First-principles data

compound	method	result
tetragonal LaOF(100) on top of monoclinic LaTaO4(100)	r²SCAN+rVV10	work of separation 2.06 J/m^2; smallest cross-interface atomic separation 2.35 Å; dipole-induced potential shift at the interface -1.15 eV
ferroelectric orthorhombic ZrO2(100) on a cubic MnS(100) substrate	r²SCAN+rVV10 with HSE06 band edges	valence band offset E_v(film) − E_v(substrate) -2.80 eV; conduction band offset E_c(film) − E_c(substrate) -0.122 eV
P21/m Zn3Mo2O9(10-2) on I-42d SiO2(110)	r²SCAN+rVV10	smallest cross-interface atomic separation 1.65 Å
tetragonal NiF2(110) on a 4H SiC(10-10) substrate	r²SCAN+rVV10 with HSE06 band edges	valence band offset E_v(film) − E_v(substrate) -1.17 eV; conduction band offset E_c(film) − E_c(substrate) 1.68 eV